DFT results

| crystal | space group | system | functional | remark | result |
|---|---|---|---|---|---|
| CuPd₃Ca₄ | Pmm2, orthorhombic | - | r²SCAN | - | density 4.83 g/cm³; energy above competing phases 18 meV/atom; cohesive energy 3.62 eV/atom; states at Fermi level 0.36 per eV per atom |
| Nd₃N₂SeBr | Pnma, orthorhombic | - | HSE | 4f levels left out | theoretical band gap 1.91 eV |
| GaCu₂Ca₂ | Immm, orthorhombic | (112) surface plane | r²SCAN | - | surface energy 0.89 J/m² |
| AlB2-type ZrB2 | P6/mmm | dilute Cu solute | r²SCAN | - | heat of solution of Cu 0.87 eV; heat of solution of Cu at saturation 1.14 eV; change of volume by one atom of Cu 9.1 Å³; excess of the heat at saturation over that from the element 0.27 eV |
| metanatrolite (Al₂Na₂Si₃O₁₀) | C2, monoclinic | - | G0W0 from r2SCAN | - | theoretical least direct gap by G0W0 with spin-orbit coupling 8.27 eV; theoretical excess of the least direct gap over the band gap by G0W0 with spin-orbit coupling 0.00 eV |
| Ga₃Ba₁₂O₅ | Ia3̄d, cubic | - | HSE06+D3 | - | net magnetic moment 0.00 μB per atom |
| VSrO₃ | P4/mbm, tetragonal | element: O, face: (1 0 0) | r2SCAN+U | - | energy of a vacancy of O in a face 2.30 eV |
| HfZrN | Pmn21 | (011) surface | r²SCAN | on the Zr side of (011), with the saddle 1.12 eV below the gas | barrier to splitting gaseous H2O in r2SCAN 0.00 eV |